DFT results

PET-MAD-S 1.6 (machine-learned potential) predicts that Ti₂CuAl (P2₁/m) (uniaxial [100] strain of +2.4%) has an energy relative to the unstrained cell of 1.732 meV/atom and a uniaxial stress, positive in tension of 1.552 GPa.
r2SCAN gives Ta₆CrMo₅ (Immm) ((010) in-plane biaxial strain of +1.5%) a longest distance from Cr to its first shell of neighbours of 2.771 Å and a strain normal to the (010) plane of -1.206 %.